Simulation summary

* monoclinic Ag2GaLuSe2Te2 (C2): MS-PBEl energy of formation -0.58 eV per atom
* cubic Mg4SSe3 (Pm-3m), P = 6 GPa: PET-OMAD-S (machine-learned potential) volume 18.1 Å³ per atom
* YZrAs (P4/nmm): r²SCAN-L energy of formation -1.05 eV per atom
* orthorhombic CdSe2Zn (Pmc2_1): r²SCAN volume 25.6 Å³ per atom